Simulation summary

MgGaAlSeS₂Te in P1, +1.6% biaxial strain in the (001) plane, other dimensions held
functional: DFT-r2SCAN
strain energy: 3.438 meV/atom
mean in-plane stress (negative in compression): 1.302 GPa

Ga2Al5P4Sb3 in R3m, +4.5% biaxial strain in the (11-20) plane
functional: DFT-HSE06
strain energy: 44.54 meV/atom
mean in-plane stress (negative in compression): 6.293 GPa

ordered Ge₀.₂₅Si₀.₇₅ in R3m, -0.8% biaxial strain in the (0001) plane
functional: PET-OMAD-S (machine-learned potential)
strain energy: 1.512 meV/atom
mean in-plane stress (negative in compression): -1.492 GPa

ordered Cs₁.₅K₀.₅LiP in Pm, +2.25% shear strain between [001] and [010]
functional: DFT-PBEsol
strain energy: 0.435 meV/atom
τ: 0.192 GPa

orthorhombic SrCuO₂, -2% biaxial strain in the (010) plane
functional: DFT-HSE06
strain energy: 5.726 meV/atom
mean in-plane stress (negative in compression): -3.345 GPa

Be₂ZnSe₃ in Cc, +2.4% biaxial strain in the (001) plane
functional: DFT-r2SCAN
strain energy: 11.14 meV/atom
mean in-plane stress (negative in compression): 3.773 GPa

AgAlSe₂ in P3m1, -1% biaxial strain in the (0001) plane
functional: DFT-PBEsol
strain energy: 1.680 meV/atom
mean in-plane stress (negative in compression): -1.277 GPa

ordered Al₀.₅In₀.₅P₀.₂₅As₀.₂₅Sb₀.₅ in Cm, -1.5% uniaxial strain along [100], other dimensions held
functional: MACE-MPA-0 (machine-learned potential)
strain energy: 1.927 meV/atom
uniaxial stress (+ tensile, − compressive): -1.464 GPa